Crystal; Space group; Method; Result
KCrF3; P4/mmm; hybrid DFT (HSE06); calculated band gap Eg 3.7 eV
K₃PbMn₂F₉; P-3m1; r2SCAN+U; "DOS effective mass md* of the conduction band 4.1 m_e; effective density of states in the conduction band at 300 K 2.1e+20 cm⁻³; energy offset of the next same-spin conduction band 0.58 eV; mh* 6.8 m_e; effective hole mass for density of states calculations 8.6 m_e; effective density of states at the valence band edge at 300 K 6.3e+20 cm⁻³"
SrCaPd₂Ga₄; Amm2; DFT (r2SCAN); "Pd–Ga nearest-neighbor distance 2.57 angstrom; Ca–Pd nearest-neighbor distance 2.96 angstrom; Sr–Pd nearest-neighbor distance 2.96 angstrom"
La₂TaPt₄Ge₃; P-4m2; DFT (r2SCAN); "absorption cross section per particle volume (C_abs/V) for a small sphere immersed in water, 400 to 700 nm 12 μm²/μm³; absorption cross section per particle volume (C_abs/V) for a small sphere immersed in water, 700 to 1350 nm 6.8 μm²/μm³"
CaRh6In5; Cmmm; DFT (r2SCAN); worst-axis resistivity scaling figure of merit ρ0 × λ 28.5 ×10⁻¹⁶ Ω m²
Ca₂ZrPd₉; P4/mmm; DFT (r2SCAN); "mean Bader charge on calcium atoms 1.33 e; mean Bader charge on zirconium atoms 1.83 e; mean Bader charge on palladium atoms -0.50 e"
SrCa2MgAu4; R-3m; DFT (r2SCAN); density of states at the Fermi level with spin-orbit coupling 0.50 per eV per atom
Ni₇SbAs₂; I4/mmm; DFT (r2SCAN); density of states at the Fermi level with spin-orbit coupling 0.66 per eV per atom
HoPd₃S₄; Pm-3n; DFT (r2SCAN); "mean Bader charge on holmium atoms 2.02 e; mean Bader charge on palladium atoms 0.30 e; mean Bader charge on sulfur atoms -0.73 e"
YAu₄Al₂; Pnma; DFT (r2SCAN); density of states at the Fermi level with spin-orbit coupling 0.39 per eV per atom
Rb₃Mn₂F₇; I4/mmm; r2SCAN+U; cell volume per atom 17 Å3/atom
Ca₂AgNi₂V₃O₁₂; I4₁/acd; r2SCAN+U; "DOS effective mass md* of the conduction band 12 m_e; effective density of states in the conduction band at 300 K 1.1e+21 cm⁻³; energy offset of the next same-spin conduction band 0.00 eV; mh* 21 m_e; effective hole mass for density of states calculations 12 m_e; effective density of states at the valence band edge at 300 K 1.1e+21 cm⁻³"